Simulation summary

compound & case & theory & remark & result \\
\hline
wurtzite AlN with 8.33% Gd on the cation sublattice & (0001) film at 0% biaxial strain, one quasi-random Al44Gd4N48 cell, lowest unconstrained path found for polarization reversal in 48 formula units & r²SCAN+rVV10 & not checked against measurements & polarization reversal barrier 71.7 meV per formula unit \\
gas-phase dissociative electron attachment e⁻ + SbHMe2 → SbMe2⁻ + H & - & CCSD(T)//ωB97X-D3(BJ) & not checked against measurements & 0 K thermochemical threshold energy 1.90 eV \\
one C-for-Si substitution 5.1 Å deep in PtSi(011) with Si termination & axes b < a < c, C relaxes off the site & r²SCAN+rVV10 on rescaled rev-vdW-DF2 geometries & the same calculation in rev-vdW-DF2 missed its lab check on pure metals & substitutional incorporation energy (C supplied by gaseous CH$_4$ minus 2 H$_2$, displaced Si going to crystalline Si) 5.17 eV \\
dissociation of surface-bound cyclo[CH(SiH$_2$)CHCHCHCH] into cyclo[CH(SiH)CHCHCHCH]* and H* on Mo$_3$Si(110) terminated by Si & - & harmonic transition-state theory on RPBE//rev-vdW-DF2 & - & log10 of the forward rate constant in s⁻¹ at 200 °C 13.0; log10 of the forward rate constant in s⁻¹ at 300 °C 13.1; log10 of the forward rate constant in s⁻¹ at 400 °C 13.1; 300 °C reverse rate constant per site at unit coverages, log10(k/s⁻¹) 11.8 \\